V2Ni3 (I4/mmm)
functional: hybrid DFT (HSE06)
density of states N(E) averaged over approximately EF ± 0.2 eV: 0.593 states/eV per atom

D022 TaPt3
functional: WC
density of states N(E) averaged over approximately EF ± 0.2 eV: 0.395 states/eV per atom
mean Fermi speed: 5.233 10⁵ m/s